Q: What does MACE-MPA-0 (machine-learned potential) give for Cu₄NiS₅ [I4̄]?
A: The elastic modulus C44 is 32.58 GPa, the VRH Poisson's ratio is 0.371, the speed of sound (longitudinal, polycrystalline) is 4.814 km/s, the polycrystalline transverse sound velocity is 2.183 km/s and the Debye temperature (elastic) is 281.3 K.

Task: estimate the GGA-PBEsol result for USn3 [P4/mmm] (+3% biaxial strain in the (110) plane).
Answer: average DOS within approximately ±0.4 eV of the Fermi level 1.698 states/eV per atom, strain energy E_s 20.92 meV/atom and direction-averaged in-plane stress σ_ip (positive for tension) 4.413 GPa

Q: What does HSE06 give for W₂TaHfGe₂ [P4mm]?
A: The computed bandgap is 0.0 eV.

Q: What does HSE06 give for Pt₅Mn₃ [P2/m] (+1% biaxial strain in the (001) plane)?
A: The net magnetization is 0.0 μ_B/atom.

Q: What does HSE06 give for InAg₂SbSe₄ [Fmm2]?
A: The ρ is 5.619 g/cc and the avg. NN distance r_NN is 2.616 Å.

Q: What does GGA-PBEsol give for Ti₃WHfC₅ [R3m]?
A: The average DOS within approximately ±0.2 eV of the Fermi level is 0.254 states/eV per atom.

Q: What does HSE06 give for cubic pyrochlore Ta₂Ca₂O₇ (+0.5% uniaxial strain along [110])?
A: The ρ is 6.449 g/cc, the avg. NN distance r_NN is 2.051 Å, the smallest first-neighbour distance of oxygen is 1.971 Å, the d_max from O to its first coordination shell is 2.265 Å and the mean lateral strain ε_lat is -0.107 %.

Task: estimate the r²SCAN result for Zn2SnSe4 [I-4].
Answer: formation energy from the elements -0.6 eV/atom

Task: estimate the HSE06 result for SnMnAgSe₄ [Imma].
Answer: average DOS within approximately ±0.4 eV of the Fermi level 0.205 states/eV per atom, degree of spin polarisation around E_F 93.52 % and maximum local spin moment 4.309 Bohr magnetons

Q: What does GGA-PBEsol give for La2Pd3ZnSb4 [P-4m2]?
A: The average DOS within approximately ±0.2 eV of the Fermi level is 0.363 states/eV per atom.

Task: estimate the HSE06 result for SnHgSe2 [P3m1].
Answer: computed minimum direct band gap 0.375 eV and hole effective mass (harmonic mean over directions) 0.134 m_e

Task: estimate the MS-B86bl result for Mo₃ZrHf₂N₆ [P6̄2m].
Answer: formation energy from the elements -0.8 eV/atom

Task: estimate the HSE06+D3(BJ) result for W₃VS₇Te [P3m1].
Answer: formation energy from the elements -0.9 eV/atom

Q: What does PET-OMAD-S (machine-learned potential) give for AgCu [P4/mmm] (-2% uniaxial strain along [100])?
A: The strain energy E_s is 1.944 meV/atom and the uniaxial tensile stress (negative in compression) is -2.386 GPa.

Q: What does GFN1-xTB (tight binding) give for CdPb₃Se₄ [P4/mmm] (+1% biaxial strain in the (100) plane)?
A: The volume is 26 Å³ per atom.

Task: estimate the PET-OMat-S (machine-learned potential) result for Ni₃PtPd₃Mn [P4̄m2].
Answer: bulk modulus B_0 168 GPa